Calculated properties

formula	symmetry	system	observed	functional	remark	compression modulus [GPa]
CoIr3Pt8	#12	-	-	r²SCAN	doubtful	283
RbKO	#216	-	-	PET-OMat-S (machine-learned potential)	-	26
Ba4SbAs3O14	#12	-	-	GGA-PBEsol	-	137
TiRuRhAl	P4mm	-	-	GGA-PBEsol	-	221
Y2Zr3Zn2	#160	-	-	GGA-PBEsol	-	79
TiNbMo4	P-3m1	-	-	GGA-PBEsol	-	234
Mo5WH6	#189	-	-	GGA-PBEsol	-	285
Ba3SSe2	P-3m1	-	-	r²SCAN	-	41
Sc3AlO	#221	-	-	MACE-MPA-0 (machine-learned potential)	-	91
K3Hf2ZrTe6	#8	-	-	MACE-MPA-0 (machine-learned potential)	-	33
NbCd3	#221	-	-	GGA-PBEsol	-	113
Mg3Au4Al	#123	-	-	GGA-PBEsol	-	102
Na6B2AsP3	#146	-	-	MACE-MPA-0 (machine-learned potential)	-	30
TiAl3 (titanium trialuminide)	#47	-	TiAl3 (tI8, I4/mmm): bulk modulus = 105.6 GPa (polycrystal, average of single-crystal constants)	r²SCAN	-	108
SrGaB2S3O3	#1	-	-	SevenNet-0 (machine-learned potential)	doubtful: it relaxed to a cell whose proportions differ from the given one's by over 8%	54
TiAuZnGa	#47	-	-	PET-OMat-S (machine-learned potential)	-	114
MgPtIn	#216	-	-	LDA	-	101
HfPdGe	#216	-	-	SevenNet-0+D3(BJ) (machine-learned potential)	-	142
Ti6Rh2Mn3Co	#107	-	-	r²SCAN	-	201
VGeBi	#107	-	-	N12	-	90
Co2PdAl3	#164	-	-	GGA-PBEsol	-	179
FeCoAl2	Fm-3m	-	-	GGA-PBEsol	-	195
Sc2SeS	P63/mmc	-	-	GGA-PBEsol	-	102
pyrite-type SiO2	Pa-3	-	SiO2 (amorphous, fused silica): bulk modulus = 37 GPa (298 K, adiabatic)	PET-OMAD-S (machine-learned potential)	-	330
Ti2PtCuIn2	#187	-	-	HSE	-	136
zinc-blende SiGe	-	at 4.5 GPa	-	LDA	-	104
MgTl2ZnF6	#225	-	-	PET-MAD-S 1.6 (machine-learned potential)	-	78
Mo3In	Pm-3n	-	-	HSE	-	235
HfNi4Ga	#65	-	-	GGA-PBEsol	-	196
MgRuIrAl	F-43m	-	-	HSE	-	193
Ga2Al2PN3	#25	-	-	PET-MAD-S 1.6 (machine-learned potential)	-	157
In3GaN3Sb	#160	-	-	GGA-PBEsol	-	96